DFT results

We ran ωB97M-V//ωB97X-D3(BJ) on gaseous Y(SiH3)2 (name: bis(silyl)yttrium) (remark: not checked against measurements; a ground state's spin is unsure) and found that its adiabatic ionization energy is 6.21 eV.
When gaseous IrF3(OH) (name: trifluoro(hydroxo)iridium) is calculated with ωB97M-V//ωB97X-D3(BJ) (remark: not checked against measurements; a ground state's spin is unsure), the adiabatic ionization energy is 11.27 eV.
We ran CCSD(T)//ωB97X-D3(BJ) on gaseous RhFCl (name: chlorofluororhodium) (remark: not checked against measurements; a ground state's spin is unsure) and found that its adiabatic ionization energy is 10.55 eV.
When gaseous CdF2 (name: cadmium difluoride) is calculated with r2SCAN-D4//ωB97X-D3(BJ) (remark: not checked against measurements), the adiabatic ionization energy is 12.61 eV, the vertical electron affinity is 0.71 eV, the adiabatic electron affinity is 1.41 eV and the anion vertical detachment energy is 2.56 eV.
We ran PBE0-D3(BJ)//ωB97X-D3(BJ) on gaseous Al(NMe2) (name: (dimethylamido)aluminium) (remark: not checked against measurements) and found that its adiabatic ionization energy is 7.70 eV.
When gaseous PCl5 (name: phosphorus pentachloride) is calculated with ωB97M-V//ωB97X-D3(BJ) (remark: not checked against measurements), the adiabatic ionization energy (the cation is in loosely held pieces) is 9.09 eV, the vertical electron affinity is 1.44 eV, the adiabatic electron affinity is 2.81 eV and the anion vertical detachment energy is 3.83 eV.
When gaseous SF3 (name: sulfur trifluoride) is calculated with CCSD(T)//ωB97X-D3(BJ), the adiabatic ionization energy is 8.21 eV and the adiabatic electron affinity is 3.00 eV.
We ran B2GP-PLYP-D3(BJ)//ωB97X-D3(BJ) on gaseous SiI4 (name: silicon tetraiodide) (remark: not checked against measurements) and found that its adiabatic ionization energy (the cation is rearranged) is 9.05 eV, its vertical electron affinity is 0.88 eV, its adiabatic electron affinity is 1.72 eV and its anion vertical detachment energy is 2.61 eV.